{"formula": "m-HfO2", "case": "bismuth-on-hafnium substitution (BiHf), charge 0, spin 1/2, about C1 symmetry, nucleus: O with 2 Hf at 2.02 to 2.12 Å and 1 Bi at 2.12 Å, 2.12 Å from the atom with the most spin", "xc": "PBEsol on HSE06 geometries", "remark": "this charge is never the stable one", "isotropic hyperfine interaction with the oxygen-17 nucleus [MHz]": -32.1, "¹⁷O dipolar hyperfine coupling T (A∥ = a_iso + 2T) [MHz]": -17.3, "¹⁷O NQCC [MHz]": -3.10, "local spin population from Voronoi analysis [electrons]": 0.105}